Calculated properties

formula; symmetry; functional; remark; highest Γ-point phonon frequency [1/cm]
Hf5Fe4Zn; P4/mmm; PET-OMat-S (machine-learned potential); without LO-TO splitting; 234